First-principles data

| Formula | Symmetry | System | Functional | Lowest optical-branch frequency at the BZ center (negative for an imaginary mode) [cm⁻¹] |
|---|---|---|---|---|
| orthorhombic ordered Sn₀.₂₅Si₀.₇₅C | Amm2, No. 38 | +0.8% uniaxial deformation along [100] | PBEsol | 153.1 |
| perovskite cesium cadmium fluoride | - | (001) plane strained biaxially by -1% | SevenNet-0 (machine-learned potential) | 72.22 |